DFT (r2SCAN) run on NaErTi2O6 (space group No. 26) finished: average volume per atom = 10.9 Å^3/atom